DFT results

Crystal	Symmetry	Method	Valence-band spin splitting Δ_v [meV]	Valence-band linear Rashba/Dresselhaus spin-splitting coefficient [eV Å]	Spin splitting of the conduction band [meV]	Conduction-band spin-splitting constant α [eV Å]
AcSAt	R-3m	r²SCAN+SOC	0.00	0.00	0.00	0.00